DFT results

Compound; Space group; Case; Method; Remark; Formation energy [eV]
tetragonal Mo2W4NbTa; P-4m2; neutral vacancy on the tungsten sublattice (site 1 of 3), 32-atom host supercell, chemical potentials taken from the elemental phases; r2SCAN meta-GGA; -; 5.34
hexagonal AuNaS; P63/mmc; neutral vacancy on the gold sublattice, 24-atom host supercell, chemical potentials taken from the elemental phases; PET-OMat-S (machine-learned potential); doubtful: the cell's symmetry or starting geometry may have kept it from a lower structure; -0.12
trigonal In8P3As5; P3m1; neutral vacancy on the arsenic sublattice (site 4 of 5), 48-atom host supercell, chemical potentials taken from the elemental phases; r2SCAN meta-GGA; doubtful; 2.77
Ba2Au6Ge3; P31m; neutral Au interstitial, 33-atom cell, from the pure elements; GGA-PBEsol; -; -0.20
tetragonal Cu4AgLa2Ge3; P-4m2; neutral antisite germanium on the copper sublattice (site 2 of 3), 30-atom host supercell, chemical potentials taken from the elemental phases; HSE06 hybrid DFT; doubtful: it includes the strain energy of another functional's geometry; 0.70
triclinic Al3In4P4As3; P1; neutral antisite phosphorus on the indium sublattice (site 4 of 4), 28-atom host supercell, chemical potentials taken from the elemental phases; SCAN; doubtful: it includes the strain energy of another functional's geometry; 2.63
ScPdZn4; F-43m; neutral Zn vacancy, 24-atom cell, from the pure elements; r2SCAN meta-GGA; -; 0.04
NaBiTi2O6; P4mm; neutral O vacancy (4-fold site), 30-atom cell, from the pure elements; GGA-PBEsol; -; 4.31
monoclinic ZnPt2Ca; C2/m; neutral hydrogen interstitial defect, 36-atom host supercell, chemical potentials taken from the elemental phases; SevenNet-l3i5 (machine-learned potential); -; 0.26
cubic CuPd6Pt; Fm-3m; neutral vacancy on the copper sublattice, 32-atom host supercell, chemical potentials taken from the elemental phases; PET-OMAD-S (machine-learned potential); -; 1.40
rhombohedral Ga3Ag3Mg; R-3; neutral carbon interstitial defect, 28-atom host supercell, chemical potentials taken from the elemental phases; HSE06 hybrid DFT; doubtful: it includes the strain energy of another functional's geometry; 2.32
trigonal SnPd2Se3; P-3; neutral palladium self-interstitial, 36-atom host supercell, chemical potentials taken from the elemental phases; DFT-LDA; doubtful: it includes the strain energy of another functional's geometry; -0.73
tetragonal AlRh2Ti; I4/mmm; neutral vacancy on the titanium sublattice, 32-atom host supercell, chemical potentials taken from the elemental phases; PET-OMAD-S (machine-learned potential); -; 2.38
rhombohedral Cr2MnGeS6; R3; neutral copper interstitial defect, 30-atom host supercell, chemical potentials taken from the elemental phases; r2SCAN meta-GGA; -; 0.29
orthorhombic Al2PdFe2B2; Cmmm; neutral vacancy on the boron sublattice, 35-atom host supercell, chemical potentials taken from the elemental phases; GGA-PBEsol; -; 0.53
Zr2Pt2GaAl; P-6m2; neutral Al vacancy, 36-atom cell, from the pure elements; r2SCAN meta-GGA; -; 2.29
rhombohedral Ba3NaSbO6; R-3c; neutral vacancy on the oxygen sublattice, 44-atom host supercell, chemical potentials taken from the elemental phases; GGA-PBEsol; -; 4.16
orthorhombic AuBa3; Cmcm; neutral vacancy on the gold sublattice, Au-rich case, periodic cell with 24 atoms; PET-OMat-S (machine-learned potential); -; 1.69
orthorhombic Ti5NbSi6; Immm; neutral vacancy on the silicon sublattice (site 1 of 3), 24-atom host supercell, chemical potentials taken from the elemental phases; HSE06 hybrid DFT; doubtful: it includes the strain energy of another functional's geometry; 2.07
orthorhombic NbTa3P4; Imm2; neutral vacancy on the niobium sublattice, 32-atom host supercell, chemical potentials taken from the elemental phases; r²SCAN+SOC; doubtful: it includes the strain energy of another functional's geometry; 4.82
hexagonal Pd2ZrSb; P63/mmc; neutral vacancy on the zirconium sublattice, 32-atom host supercell, chemical potentials taken from the elemental phases; AM05; doubtful: it includes the strain energy of another functional's geometry; 3.11
A15 AuNb3; -; neutral vacancy on the niobium sublattice, Au-rich case, periodic cell with 32 atoms; r2SCAN meta-GGA; -; 1.75
orthorhombic Ga5InP2As4; Pmm2; neutral antisite gallium on the arsenic sublattice (site 3 of 4), 24-atom host supercell, chemical potentials taken from the elemental phases; MACE-MPA-0 (machine-learned potential); -; 1.07
tetragonal Al4CuPt3Ca2; P-4m2; neutral antisite calcium on the platinum sublattice (4-fold site), 30-atom host supercell, chemical potentials taken from the elemental phases; GGA-PBEsol; doubtful: it relaxed to a cell whose proportions differ from the given one's by over 8%; 3.36
orthorhombic In7NP6; Imm2; neutral vacancy on the phosphorus sublattice (site 3 of 3), 28-atom host supercell, chemical potentials taken from the elemental phases; SCAN+rVV10; doubtful: it includes the strain energy of another functional's geometry; 2.37
CuAl7; P1; neutral Cu-on-Al antisite (next to 12 Al), 32-atom cell, Al-rich; HSE06 hybrid DFT; doubtful: it includes the strain energy of another functional's geometry; -0.17
TiCuSb; I4/mmm; neutral Ti vacancy, 30-atom cell, from the pure elements; HSE06 hybrid DFT; doubtful: it includes the strain energy of another functional's geometry; 0.37
monoclinic InAlScYN4; P2/m; neutral vacancy on the scandium sublattice, 32-atom host supercell, chemical potentials taken from the elemental phases; HSE06 hybrid DFT; doubtful: it includes the strain energy of another functional's geometry; 9.90
SnSi3; Pm; neutral Sn vacancy (site 1 of 3), 24-atom cell, Si-rich; DFT-LDA; doubtful: it includes the strain energy of another functional's geometry; 1.92
InGaWO6; P-421m; neutral W vacancy, 36-atom cell, from the pure elements; r2SCAN meta-GGA; -; 17.53
hexagonal AgPd; P-6m2; neutral antisite silver on the palladium sublattice, Pd-rich case, periodic cell with 36 atoms; TM; doubtful: it includes the strain energy of another functional's geometry; 0.06
monoclinic GaIn5Sb6; P2; neutral vacancy on the antimony sublattice (next to 4 In), 24-atom host supercell, chemical potentials taken from the elemental phases; GGA-PBEsol; -; 2.17